DFT results

Task: estimate the PBE+D3(BJ) result for a sheet of InSbTe3 in C2/m (1 layer).
Answer: average distance from each atom to its closest neighbor 2.961 Å, height difference Δz between the highest and lowest atoms 7.248 Å, cell length a 4.259 Å and b lattice parameter 7.235 Å

Q: What does PBE+D3(BJ) give for a two-dimensional crystal of 4H-CdI2 (3 layers)?
A: The average distance from each atom to its closest neighbor is 3.002 Å, the height difference Δz between the highest and lowest atoms is 17.20 Å and the average interlayer distance d is 6.862 Å.

Task: estimate the DFT-PBEsol result for a (001) slab of scheelite LaNbO4 (5.7 Å film).
Answer: average distance from each atom to its closest neighbor 1.940 Å, slab thickness between the outermost nuclei 4.589 Å and minimum interatomic distance 1.823 Å

Task: estimate the DFT-PBE result for a (11-20) slab of trigonal TaMoCN in P3m1 (7.3 Å film).
Answer: average distance from each atom to its closest neighbor 2.092 Å, slab thickness between the outermost nuclei 5.759 Å and minimum interatomic distance 2.030 Å

Q: What does DFT-PBE give for a (11-20) slab of rhombohedral scandium aluminum oxide ScAlO3 in R3c (10.2 Å film)?
A: The average distance from each atom to its closest neighbor is 1.898 Å, the slab thickness between the outermost nuclei is 9.309 Å and the minimum interatomic distance is 1.808 Å.

Task: estimate the DFT-PBEsol result for a (001) slab of monoclinic Co2SbAsSe2 in P2_1 (5.8 Å film).
Answer: average distance from each atom to its closest neighbor 2.300 Å, slab thickness between the outermost nuclei 4.119 Å and minimum interatomic distance 2.235 Å

Task: estimate the DFT-PBE result for a (110) slab of CaF2-type CoSi2 (11.4 Å film).
Answer: average distance from each atom to its closest neighbor 2.309 Å, slab thickness between the outermost nuclei 9.537 Å and minimum interatomic distance 2.297 Å

Q: What does PBE+D3(BJ) give for a two-dimensional crystal of tetradymite-type Sb2SeTe2 (1 layer)?
A: The average distance from each atom to its closest neighbor is 2.974 Å, the height difference Δz between the highest and lowest atoms is 7.075 Å and the cell length a is 4.155 Å.

Q: What does DFT (LDA) give for a (11-20) slab of hexagonal hafnium titanium nitride HfTiN2 in P-6m2 (4.5 Å film)?
A: The average distance from each atom to its closest neighbor is 1.991 Å, the slab thickness between the outermost nuclei is 2.934 Å and the minimum interatomic distance is 1.909 Å.

Q: What does DFT-PBEsol give for a (100) slab of monoclinic cobalt nickel silicide CoNiSi2 in P2_1 (4.4 Å film)?
A: The average distance from each atom to its closest neighbor is 2.265 Å, the slab thickness between the outermost nuclei is 2.807 Å and the minimum interatomic distance is 2.246 Å.

Task: estimate the DFT-PBE result for a (11-20) slab of hexagonal calcium gallium phosphide CaGa2P2 in P6_3/mmc (3.9 Å film).
Answer: average distance from each atom to its closest neighbor 2.405 Å, slab thickness between the outermost nuclei 2.037 Å and minimum interatomic distance 2.311 Å

Task: estimate the DFT-PBEsol result for a two-dimensional crystal of GeWTe3.
Answer: average distance from each atom to its closest neighbor 2.560 Å, height difference Δz between the highest and lowest atoms 3.579 Å, cell length a 6.713 Å and mean separation ⟨d⟩ between tungsten and its 6 closest neighbors 2.783 Å

Task: estimate the DFT-PBE result for the (010) surface of FeAs2 in Pnnm (9.0 Å film) (remark: doubtful).
Answer: average distance from each atom to its closest neighbor 2.321 Å, slab thickness between the outermost nuclei 7.815 Å and minimum interatomic distance 2.251 Å

Q: What does rev-vdW-DF2 give for a two-dimensional crystal of 1T-TiSSe (2 layers)?
A: The average distance from each atom to its closest neighbor is 2.460 Å, the height difference Δz between the highest and lowest atoms is 8.879 Å and the average interlayer distance d is 5.902 Å.

Q: What does DFT-PBEsol give for a (11-20) slab of rhombohedral CoCu intermetallic in R-3m (8.6 Å film)?
A: The average distance from each atom to its closest neighbor is 2.379 Å, the slab thickness between the outermost nuclei is 7.384 Å and the minimum interatomic distance is 2.281 Å.

Task: estimate the DFT-PBEsol result for a (010) slab of monoclinic yttrium aluminum tin silicide Y2AlSnSi2 in C2/m (8.3 Å film).
Answer: average distance from each atom to its closest neighbor 2.723 Å, slab thickness between the outermost nuclei 6.613 Å and minimum interatomic distance 2.535 Å

Q: What does DFT-PBEsol give for the (100) surface of K2Na3Cl5 in I4/mmm (8.4 Å film)?
A: The average distance from each atom to its closest neighbor is 2.812 Å, the slab thickness between the outermost nuclei is 6.577 Å and the minimum interatomic distance is 2.705 Å.

Task: estimate the DFT-PBE result for the (001) surface of Mo2Fe in Fmmm (19.3 Å film).
Answer: average distance from each atom to its closest neighbor 2.590 Å, slab thickness between the outermost nuclei 16.95 Å and minimum interatomic distance 2.568 Å

Q: What does DFT-r2SCAN give for the (100) surface of KMgBi in P4/nmm (7.3 Å film)?
A: The average distance from each atom to its closest neighbor is 3.126 Å, the slab thickness between the outermost nuclei is 5.194 Å and the minimum interatomic distance is 2.812 Å.

Q: What does DFT-PBEsol give for the (11-20) surface of MoP in P-6m2 (8.0 Å film)?
A: The average distance from each atom to its closest neighbor is 2.401 Å, the slab thickness between the outermost nuclei is 6.648 Å and the minimum interatomic distance is 2.369 Å.

Task: estimate the DFT-PBE result for a (010) slab of monoclinic Cd4S3Se in Cm (4.2 Å film).
Answer: average distance from each atom to its closest neighbor 2.490 Å, slab thickness between the outermost nuclei 2.934 Å and minimum interatomic distance 2.473 Å

Q: What does DFT-PBEsol give for the (010) surface of GaAl3PSb3 in Cm (4.2 Å film)?
A: The average distance from each atom to its closest neighbor is 2.466 Å, the slab thickness between the outermost nuclei is 2.951 Å and the minimum interatomic distance is 2.299 Å.

Q: What does DFT (LDA) give for a two-dimensional crystal of Nb4TeS3Se4?
A: The average distance from each atom to its closest neighbor is 2.506 Å, the height difference Δz between the highest and lowest atoms is 3.648 Å, the cell length a is 6.728 Å, the mean separation ⟨d⟩ between sulfur and its 3 closest neighbors is 2.433 Å and the mean separation ⟨d⟩ between tellurium and its 3 closest neighbors is 2.772 Å.

Q: What does DFT-PBEsol give for a (110) slab of monoclinic magnesium vanadium oxide MgV2O6 in C2/m (6.5 Å film)?
A: The average distance from each atom to its closest neighbor is 1.714 Å, the slab thickness between the outermost nuclei is 5.145 Å and the minimum interatomic distance is 1.634 Å.

Q: What does DFT-PBEsol give for a (11-20) slab of rhombohedral scandium indium nitride ScInN2 in R-3m (6.5 Å film)?
A: The average distance from each atom to its closest neighbor is 2.114 Å, the slab thickness between the outermost nuclei is 4.738 Å and the minimum interatomic distance is 2.059 Å.

Task: estimate the PBE+D3(BJ) result for a two-dimensional crystal of rhombohedral BiSbSe2Te in R3m (1 layer).
Answer: average distance from each atom to its closest neighbor 2.896 Å, height difference Δz between the highest and lowest atoms 7.247 Å and cell length a 4.137 Å

Task: estimate the DFT-PBE result for a (010) slab of monoclinic CuInSSe in Cc (4.1 Å film).
Answer: average distance from each atom to its closest neighbor 2.361 Å, slab thickness between the outermost nuclei 2.423 Å and minimum interatomic distance 2.214 Å

Task: estimate the DFT-PBE result for a (100) slab of tetragonal Hf2Ni2Al intermetallic in P4/mbm (7.0 Å film).
Answer: average distance from each atom to its closest neighbor 2.564 Å, slab thickness between the outermost nuclei 5.553 Å and minimum interatomic distance 2.496 Å

Q: What does DFT-PBEsol give for a (101) slab of tetragonal Zr2Ir intermetallic in I4/mcm (10.6 Å film)?
A: The average distance from each atom to its closest neighbor is 2.675 Å, the slab thickness between the outermost nuclei is 9.035 Å and the minimum interatomic distance is 2.606 Å.

Q: What does DFT-PBE give for a (100) thin film of NiPt intermetallic (about 9 Å thick ({111} on the underlying cubic axes), with Ru for the outermost Pt)?
A: The average distance from each atom to its closest neighbor is 2.557 Å, the height difference Δz between the highest and lowest atoms is 6.433 Å and the d_NN between a substituted site and the rest of the film is 2.546 Å.

Task: estimate the DFT-PBEsol result for a (001) thin film of titanium silicide TiSi2 (about 11 Å thick, with Zr for the outermost Ti).
Answer: average distance from each atom to its closest neighbor 2.543 Å, height difference Δz between the highest and lowest atoms 8.937 Å and d_NN between a substituted site and the rest of the film 2.718 Å

Task: estimate the DFT-PBEsol result for a two-dimensional crystal of HfZrSnSe5S.
Answer: average distance from each atom to its closest neighbor 2.607 Å, height difference Δz between the highest and lowest atoms 3.253 Å, cell length a 3.728 Å, b lattice parameter 19.57 Å, mean separation ⟨d⟩ between selenium and its 3 closest neighbors 2.684 Å and mean separation ⟨d⟩ between sulfur and its 3 closest neighbors 2.578 Å